Computed values

Within r2SCAN+rVV10, the Ga2S5 (20-1) surface (space group C2/m, #12) is found to have an ionization potential of 5.9 eV.

the SbB3O6 (20-1) surface (space group C2, #5) was studied in r2SCAN meta-GGA, where its ionization potential equals 7.8 eV.

Within r2SCAN+U+rVV10, the Ni5O8 (0001) surface (space group R-3m, #166) is found to have an ionization potential of 5.1 eV.

the Ga24Si5CO48 (101) surface (space group P2/m, #10) was studied in r2SCAN meta-GGA, where its ionization potential equals 7.8 eV.

Within r2SCAN+rVV10, the (011) surface of AgZn3InS5 (space group C2221) is found to have an ionization potential of 5.9 eV.

Within DFT-LDA, the (10-1) surface of Ca3Ga3N5 (space group P-1) is found to have an ionization potential of 3.8 eV.

Within r2SCAN meta-GGA, the (21-31) face of cadmium orthosilicate (Cd2SiO4) (space group R-3, #148) is found to have an ionization potential of 6.0 eV.

Within r2SCAN+rVV10, the (100) face of quicklime (CaO) is found to have an ionization potential of 4.3 eV.

Within r2SCAN+rVV10, the VSe5 (010) surface (space group P-1, #2) is found to have an ionization potential of 4.9 eV.

Within r2SCAN+rVV10, the (110) surface of chalcopyrite ZnSnAs2 (space group I-42d) is found to have an ionization potential of 5.1 eV.

the InGa2As3 (010) surface (space group Cc, #9) was studied in r2SCAN meta-GGA, where its ionization potential equals 5.1 eV.

the Mg3Ga3N5 (01-1) surface (space group P-1, #2) was studied in r2SCAN meta-GGA, where its ionization potential equals 4.5 eV.

the zinc blende ZnPo (110) surface was studied in r2SCAN meta-GGA, where its ionization potential equals 4.9 eV.

The (20-1) surface of Zn3Al2Te6 (space group C2) was studied in r2SCAN meta-GGA, where its ionization potential equals 5.4 eV.

Within r2SCAN meta-GGA, the CaSbF5 (010) surface (space group Cc, #9) is found to have an ionization potential of 7.6 eV.

the orthorhombic barium orthosilicate (001) surface (space group Pnma, #62) was studied in r2SCAN meta-GGA, where its ionization potential equals 3.9 eV.